Computed values

| compound | case | method | remark | initial-state In 1s binding energy relative to the average for indium in the defect-free film [eV] | initial-state contribution to the In 1s binding energy shift, referenced to the same atom with no defect present [eV] |
|---|---|---|---|---|---|
| amorphous InGaZnO4 (cooled at 3 K/ps) | In atom (neighbours O at 2.13, 2.15, 2.17, 2.25 and 2.38 Å; H at 1.92 Å; nearest metal Ga at 3.14 Å; 1.92 Å from the defect) at an O vacancy holding two H (charge +2; as one H on metal and a hydroxyl; the missing O was bonded to 3 In and 1 Zn; nearest metals In at 2.1 Å, In at 2.1 Å, In at 2.6 Å, Zn at 2.7 Å and Ga at 3.2 Å) | r2SCAN meta-GGA | not checked against measurements; a learned potential made the glass; without the cell's charged background, about 0.2 eV higher per unit of positive charge; with the core hole its sign may differ | 0.36 | 0.62 |